Calculated properties

amorphous In-Ga oxide (In:Ga = 1:2), O atom (bonded to 1 In and 2 Ga; 3.31 Å from the defect) at interstitial H (charge -1; as H on metal; nearest metals Ga at 1.8 Å, In at 2.0 Å, In at 2.7 Å, Ga at 3.2 Å and In at 3.4 Å); r²SCAN (remark: not checked against measurements; a learned potential made the glass; usually not the lowest form at this charge; without the cell's charged background, about 0.2 eV higher per unit of positive charge; with the core hole its sign may differ); initial-state O 1s core-level binding energy shift relative to the O average in the defect-free film 0.42 eV; change in the atom's initial-state O 1s binding energy on introducing the defect -0.03 eV
amorphous In-Ga-Zn oxide (In:Ga:Zn = 3:2:1), O atom (bonded to 2 In, 1 Ga and 1 Zn; 3.18 Å from the defect) at an O vacancy holding one H (charge +1; as H on metal; the missing O was bonded to 1 In, 2 Ga and 1 Zn; nearest metals Ga at 1.9 Å, In at 2.4 Å, Zn at 2.5 Å, Ga at 2.6 Å and Ga at 3.5 Å); r²SCAN (remark: not checked against measurements; a learned potential made the glass; without the cell's charged background, about 0.2 eV higher per unit of positive charge; with the core hole its sign may differ); initial-state O 1s core-level binding energy shift relative to the O average in the defect-free film -0.01 eV; change in the atom's initial-state O 1s binding energy on introducing the defect 0.07 eV
amorphous ternary oxide containing indium and gallium in a mole ratio of 2 to 1, O atom (neighbours In at 2.12 Å (which has 5 O), In at 2.13 Å (5 O), Ga at 2.20 Å (5 O), In at 2.38 Å (6 O); 2.22 Å from the defect) at an O vacancy (charge +2; the missing O was bonded to 4 In; nearest metals In at 2.2 Å, In at 2.3 Å, In at 2.3 Å, In at 2.5 Å and In at 3.6 Å); r²SCAN (remark: not checked against measurements; a learned potential made the glass; without the cell's charged background, about 0.2 eV higher per unit of positive charge; with the core hole its sign may differ); initial-state O 1s core-level binding energy shift relative to the O average in the defect-free film 0.27 eV; change in the atom's initial-state O 1s binding energy on introducing the defect 0.83 eV
amorphous In-Ga-Zn oxide (In:Ga:Zn = 1:3:2), O atom (bonded to 1 In, 2 Ga and 1 Zn; 2.82 Å from the defect) at interstitial H (charge -1; as a hydroxyl; nearest metals Ga at 2.3 Å, Zn at 2.5 Å, Zn at 3.0 Å, In at 3.2 Å and Zn at 3.4 Å); r²SCAN (remark: not checked against measurements; a learned potential made the glass; metals trap two of the electrons, and in HSE06 such forms are almost never as stable as charge +1; without the cell's charged background, about 0.2 eV higher per unit of positive charge; with the core hole its sign may differ); initial-state O 1s core-level binding energy shift relative to the O average in the defect-free film -0.22 eV; change in the atom's initial-state O 1s binding energy on introducing the defect -0.51 eV
amorphous ternary oxide containing indium and gallium in a mole ratio of 1 to 1, O atom (neighbours Ga at 1.85 Å (which has 5 O), Ga at 1.90 Å (6 O), Ga at 1.95 Å (5 O); 3.39 Å from the defect) at an O vacancy holding one H (charge +1; as H on metal; the missing O was bonded to 1 In and 2 Ga; nearest metals Ga at 1.9 Å, In at 2.3 Å, Ga at 2.8 Å, In at 3.5 Å and In at 3.6 Å); r²SCAN (remark: not checked against measurements; a learned potential made the glass; without the cell's charged background, about 0.2 eV higher per unit of positive charge; with the core hole its sign may differ); initial-state O 1s core-level binding energy shift relative to the O average in the defect-free film -0.71 eV; change in the atom's initial-state O 1s binding energy on introducing the defect -0.22 eV
amorphous ternary oxide containing gallium and zinc in a mole ratio of 1 to 5, O atom (bonded to 4 Zn; 3.93 Å from the defect) at interstitial H (charge +1; as a hydroxyl; nearest metals Zn at 2.4 Å, Ga at 2.5 Å, Zn at 2.6 Å, Ga at 2.6 Å and Zn at 2.8 Å); r²SCAN (remark: not checked against measurements; a learned potential made the glass; without the cell's charged background, about 0.2 eV higher per unit of positive charge; with the core hole its sign may differ); initial-state O 1s core-level binding energy shift relative to the O average in the defect-free film -0.13 eV; change in the atom's initial-state O 1s binding energy on introducing the defect 0.04 eV
amorphous InGaZnO<sub>4</sub> (a-InGaZnO<sub>4</sub>), O atom (bonded to 2 In and 1 Ga; 3.75 Å from the defect) at an O vacancy holding one H (charge -1; as H on metal; the missing O was bonded to 3 In; nearest metals In at 1.7 Å, In at 1.8 Å, In at 2.2 Å, Zn at 3.1 Å and In at 3.2 Å); r²SCAN (remark: not checked against measurements; a learned potential made the glass; it may ionize in a larger cell; metals trap two of the electrons, and in HSE06 such forms are almost never as stable as charge +1; without the cell's charged background, about 0.2 eV higher per unit of positive charge; with the core hole its sign may differ); initial-state O 1s core-level binding energy shift relative to the O average in the defect-free film -0.02 eV; change in the atom's initial-state O 1s binding energy on introducing the defect -0.21 eV
amorphous In-Ga-Zn oxide (In:Ga:Zn = 2:3:1), O atom (bonded to 1 In and 2 Ga; 2.65 Å from the defect) at an O vacancy (charge +2; the missing O was bonded to 1 In, 1 Ga and 1 Zn; nearest metals Zn at 2.3 Å, In at 2.4 Å, Ga at 2.6 Å, In at 3.0 Å and In at 3.2 Å); r²SCAN (remark: not checked against measurements; a learned potential made the glass; includes a lasting rearrangement of the glass; without the cell's charged background, about 0.2 eV higher per unit of positive charge; with the core hole its sign may differ); initial-state O 1s core-level binding energy shift relative to the O average in the defect-free film -0.10 eV; change in the atom's initial-state O 1s binding energy on introducing the defect -0.14 eV
amorphous In-Zn oxide (In:Zn = 5:1), O atom (bonded to 3 In; 2.81 Å from the defect) at interstitial H (charge -1; as H on metal; nearest metals In at 1.9 Å, In at 2.0 Å, In at 2.8 Å, Zn at 3.0 Å and In at 3.2 Å); r²SCAN (remark: not checked against measurements; a learned potential made the glass; usually not the lowest form at this charge; includes a lasting rearrangement of the glass; without the cell's charged background, about 0.2 eV higher per unit of positive charge; with the core hole its sign may differ); initial-state O 1s core-level binding energy shift relative to the O average in the defect-free film -0.03 eV; change in the atom's initial-state O 1s binding energy on introducing the defect -0.03 eV
amorphous ternary oxide containing gallium and zinc in a mole ratio of 5 to 1, O atom (bonded to 3 Ga; 3.20 Å from the defect) at an O vacancy (charge 0; the missing O was bonded to 2 Ga and 1 Zn; nearest metals Ga at 1.4 Å, Ga at 1.6 Å, Zn at 2.3 Å, Ga at 2.8 Å and Ga at 3.2 Å); r²SCAN (remark: not checked against measurements; a learned potential made the glass; with the core hole its sign may differ); initial-state O 1s core-level binding energy shift relative to the O average in the defect-free film 0.04 eV; change in the atom's initial-state O 1s binding energy on introducing the defect -0.26 eV
amorphous In-Ga-Zn oxide (In:Ga:Zn = 1:2:1), O atom (bonded to 2 Ga and 1 Zn; 2.85 Å from the defect) at interstitial H (charge -1; as H on metal; nearest metals Ga at 1.5 Å, Zn at 2.3 Å, Ga at 3.1 Å, Ga at 3.2 Å and Ga at 3.2 Å); r²SCAN (remark: not checked against measurements; a learned potential made the glass; usually not the lowest form at this charge; without the cell's charged background, about 0.2 eV higher per unit of positive charge; with the core hole its sign may differ); initial-state O 1s core-level binding energy shift relative to the O average in the defect-free film -0.14 eV; change in the atom's initial-state O 1s binding energy on introducing the defect 0.20 eV
amorphous mixed oxide of indium, gallium and zinc in the atomic proportions 2:1:3, O atom (bonded to 2 In, 1 Ga and 1 Zn; 2.64 Å from the defect) at interstitial H (charge -1; as H on metal; nearest metals In at 1.8 Å, Ga at 1.9 Å, Zn at 2.5 Å, Zn at 3.2 Å and In at 3.3 Å); r²SCAN (remark: not checked against measurements; a learned potential made the glass; usually not the lowest form at this charge; includes a lasting rearrangement of the glass; without the cell's charged background, about 0.2 eV higher per unit of positive charge; with the core hole its sign may differ); initial-state O 1s core-level binding energy shift relative to the O average in the defect-free film -0.21 eV; change in the atom's initial-state O 1s binding energy on introducing the defect -0.17 eV